Q: What does DFT (PBEsol) give for Ni_2 on single-layer MoS2 (unreacted with the surface) (remark: the same calculation in r2SCAN+rVV10 missed its lab check)?
A: The energy of the heaped or upright form less the flat-lying form is 2.49 eV.

Task: estimate the PBEsol on HSE06 geometries result for the O–O complex (O_i–O_i) in sapphire (aluminium oxide) (charge +1, spin 1/2, about C1 symmetry, nucleus: Al with 6 O at 1.77 to 1.98 Å, 1.77 Å from the atom with the most spin).
Answer: quadrupole coupling eQVzz/h of ²⁷Al -12.6 MHz and net spin on the atom (in its Voronoi cell) -0.003 electrons

Q: What does RPBE give for complex of one Si atom on an Pt site and one Pt vacancy in diplatinum silicide (I4/mmm) (remark: the same calculation in r2SCAN missed its lab check on diffusion in compounds)?
A: The effective formation energy (stoichiometric crystal at 300 °C) is 3.27 eV.

Q: What does HISS + transition-state theory with a kT/h prefactor give for the Si_2O≡Si• center near the interface in model 2 of HfO2/SiO2 on Si(001) (0.5 Å into the Si from interface 1, the upper (001) face of Si against SiO2, total charge +1, reaction: Si-H + H in a bond of the channel → bare Si + H2) (remark: one path at one site in one model; the same calculation in HSE06 missed its lab check)?
A: The log10 of the zero-point-corrected forward rate per second (at 125 °C) is -3.0, the log10 of the zero-point-corrected forward rate per second (at 400 °C) is 3.7, the log10 of the zero-point-corrected reverse rate per second (at 125 °C) is 2.2 and the log10 of the zero-point-corrected reverse rate per second (at 400 °C) is 6.8.

Q: What does binary-encounter-Bethe (BEB) theory on Hartree-Fock orbitals with an ωB97M-V threshold give for gaseous InH3(PH3) (name: trihydrido(phosphine)indium) (remark: not checked against measurements)?
A: The total electron-impact ionization cross section at 10 eV is 0.0510 Å², the total electron-impact ionization cross section at 12 eV is 0.883 Å², the total electron-impact ionization cross section at 15 eV is 2.28 Å², the total electron-impact ionization cross section at 20 eV is 4.72 Å², the total electron-impact ionization cross section at 30 eV is 7.74 Å² and the total electron-impact ionization cross section at 50 eV is 9.95 Å².

Task: estimate the PBEsol (partly with r2SCAN force constants) + T-matrix and Boltzmann transport result for substitutional Cd (CdC) in carbon (Fd-3m) (charge -2, no free-carrier scattering, 1e20 defects/cm³) (remark: the same calculation in r2SCAN missed its lab check on dopants that give free carriers; from a small supercell, whose images affect the defect strongly).
Answer: mean phonon-defect scattering rate from the force-constant change alone (4 THz) 0.32 ns⁻¹, mean phonon-defect scattering rate from the force-constant change alone (6 THz) 1.7 ns⁻¹, mean phonon-defect scattering rate from the force-constant change alone (8 THz) 6.1 ns⁻¹, mean phonon-defect scattering rate from the force-constant change alone (12 THz) 81 ns⁻¹, mean phonon-defect scattering rate from the force-constant change alone (16 THz) 180 ns⁻¹ and mean phonon-defect scattering rate from the force-constant change alone (24 THz) 110 ns⁻¹

Q: What does vdW-DF2 give for F atom adsorbed on the clean Ti(0001) surface (coverage 0.84 per nm²)?
A: The shortest bond from adsorbate F to surface Ti is 2.14 Å.

Q: What does transition-state theory on RPBE//r2SCAN+rVV10 give for the reaction SiHCl3(g) → SiHCl2* + Cl* (dissociative adsorption) at the two atoms of one dimer (bare Si and bare Si) on Si(001)-(2×1) with spectator H adatoms and a single Ge atom buried directly below the reaction site (2.36 nm² cell) (remark: r2SCAN+rVV10 missed its lab check on barriers)?
A: The log10 of the rate of crossing the barrier in s⁻¹ (from the gas at 1 Torr, per free site, 400 °C) is -2.7, the log10 of the rate of crossing the barrier in s⁻¹ (from the gas at 1 Torr, per free site, 600 °C) is -1.8, the log10 of the rate of crossing the barrier in s⁻¹ (from the gas at 1 Torr, per free site, 800 °C) is -1.1 and the log10 of the rate of crossing the barrier in s⁻¹ (from the gas at 1 Torr, per free site, 1000 °C) is -0.7.

Q: What does LAK on r2SCAN+rVV10 geometries give for 2H-phase MoSe2 (P63/mmc) with 12.5% substitution of Ta for Mo (dopant density 2.0×10²¹ cm⁻³) (bulk layered crystal, periodic array of neutral dopants, at the undoped r2SCAN+rVV10 lattice, no spin-orbit coupling) (remark: the same calculation in HSE06 missed its lab check)?
A: The calculated change in the band gap (undoped host with as many holes in jellium) is 0.002 eV.

Task: estimate the r2SCAN+rVV10 result for a surface Ta atom (bonded to H and 4 N, and to Si of the adsorbate; 0.5 Å below the adsorbate-free surface's top heavy atom; one of 2 alike) beside reacted trisilylamine (split into SiH2 (on N and Ta), 3 × H (on Ta) and H4NSi2 (on N and Ta)) on clean (100) facet of the cubic polymorph of TaN (distorted structure) (coverage 0.65 per nm²) (remark: the thin slab distorts; the surface is metastable, as it has a lower form; other products may be lower).
Answer: bond length Ta-H 1.80 Å, shortest bond length Ta-N 2.18 Å, longest bond length Ta-N 2.37 Å and bond length Ta-Si (to the adsorbate) 2.61 Å

Task: estimate the r2SCAN+rVV10 result for Be on W's site in 2H-WS2 (P63/mmc).
Answer: Bader charge of the Be atom (defect charge 0) 1.67 e, Bader charge of the Be atom (defect charge -1) 1.67 e and Bader charge of the Be atom (defect charge -2) 1.65 e

Q: What does TASK give for O vacancy close to the Al0.25Ga0.75N(0001)/Al2O3 interface (2.7 Å into the amorphous Al2O3 from interface 1, the Ga face, (0001), of Al0.25Ga0.75N against Al2O3, at a site bonded to 4 Al) (remark: one site in one model; includes a wider rearrangement of the stack; not converged with the cell's size; a lower structure may be missing; the same calculation in HSE06 missed its lab check)?
A: The transition level above valence band of Al0.25Ga0.75N (+2/0) is 3.29 eV.

Q: What does r2SCAN-D4//ωB97X-D3(BJ) give for e + CF2I → F + CFI+ + 2e (dissociative ionization, gas phase) (remark: not checked against measurements)?
A: The thermochemical threshold energy at 0 K is 13.47 eV.

Q: What does scalar-relativistic r2SCAN give for an isolated pair of neutral S and Re atoms (lowest electronic state found)?
A: The energy of the next electron configuration found above the lowest (0.25 Å apart) is 0.24 eV, the energy of the next electron configuration found above the lowest (0.4 Å apart) is 0.39 eV, the energy of the next electron configuration found above the lowest (0.45 Å apart) is 0.58 eV, the energy of the next electron configuration found above the lowest (0.5 Å apart) is 0.22 eV, the energy of the next electron configuration found above the lowest (0.6 Å apart) is 0.69 eV and the energy of the next electron configuration found above the lowest (0.8 Å apart) is 0.42 eV.

Task: estimate the DFT-LDA result for Si-doped wurtzite AlN with Si on 6.25% of cation sites and charge-compensating vacancies on 2.08% of cation sites (stress-free, one quasi-random Al44Si3N48 cell, single domain) (remark: the same calculation in r2SCAN+rVV10 missed its lab check).
Answer: piezoelectric constant d33 6.1 pm/V, piezoelectric constant d31 -2.5 pm/V, piezoelectric constant d15 -3.3 pm/V and piezoelectric constant d33,f of a clamped film (along c) 4.62 pm/V

Q: What does RPBE//r2SCAN+rVV10 give for a neutral N atom on C's site in H-covered 4H-SiC(000-1) (0.98 nm² cell) (remark: r2SCAN+rVV10 missed its lab check; its electronic state is in doubt)?
A: The segregation energy from the fifth atomic layer to the top atomic layer (negative if favourable) is 0.62 eV.

Task: estimate the RPBE result for calcium nickel nitride (P4_2/mmc).
Answer: lattice constant a 3.5868 Å and lattice constant c 7.1829 Å
Experimentally, it has a = 3.581, c = 7.01 Å.

Q: What does r2SCAN + a Boltzmann size-effect model give for MnP-type nickel monosilicide (Pnma) ((101) top surface, current in that plane and perpendicular to [010], single crystal with fully diffuse surfaces) (remark: not checked against measurements; its bulk resistivity comes from a calculation that missed its lab check)?
A: The square-wire resistivity at 295 K (5 nm wide) is 40.0 μΩ cm, the square-wire resistivity at 295 K (10 nm wide) is 24.2 μΩ cm and the square-wire resistivity at 295 K (20 nm wide) is 16.2 μΩ cm.

Q: What does CCSD(T)//PBE0-D3(BJ) give for the gas-phase reaction ZnCl2(NH3) → ZnCl2 + NH3 (remark: not checked against measurements)?
A: The bond dissociation enthalpy at 298 K is 86.6 kJ/mol.

Task: estimate the RPBE//rev-vdW-DF2 result for CN_ads on copper (111) (remark: the same calculation in rev-vdW-DF2 missed its lab check).
Answer: formation energy (against CH4(g), NH3(g) and H2(g)) 3.12 eV

Q: What does r2SCAN-D4//PBE0-D3(BJ) give for the gas-phase reaction SnCl(OH)3 → Sn(OH)3 + Cl?
A: The bond dissociation enthalpy at 298 K is 356.9 kJ/mol.

Q: What does ωB97M-V//r2SCAN+rVV10 give for the etch reaction CaF2(s) + HBr(g) → CaFBr(g) + HF(g) of bulk solid CaF2 (Fm-3m) (remark: only r2SCAN+rVV10 has a lab check's verdict)?
A: The overall reaction energy per atom removed is 4.17 eV.

Q: What does DFT (PBEsol) give for interstitial Cu in HfZrO4 (Pc) (an ordered alloy, in the lowest form on its migration path) (remark: a rival form or path lies close; the supercell may bias an open shell's anisotropy; not checked against measurements)?
A: The lowest principal value of the elastic dipole (positive if it expands the crystal) (charge +2, Fermi level at the valence band top) is 9.0 eV, the middle principal value of the elastic dipole (positive if it expands the crystal) (charge +2, Fermi level at the valence band top) is 10.1 eV and the highest principal value of the elastic dipole (positive if it expands the crystal) (charge +2, Fermi level at the valence band top) is 20.6 eV.

Q: What does r2SCAN with HSE06 band edges give for substitutional vanadium on the Si site in alpha-silicon nitride (on the 6c site with 4 N neighbours at a mean 1.74 Å, in the growth that favours it most, with chemical potentials relative to the elements of -1.68 eV for V and -1.6 eV for Si) (remark: an unsure finite-size correction; not checked against measurements)?
A: The formation energy with Fermi level at valence band top (charge -3) is 16.74 eV, the formation energy with Fermi level at valence band top (charge -4) is 22.93 eV and the formation energy with Fermi level at valence band top (charge -5) is 29.45 eV.